Calculated properties

When Ti3Sn (space group Pm-3m) is calculated with SG4, the cell volume per atom is 17 Å³/atom.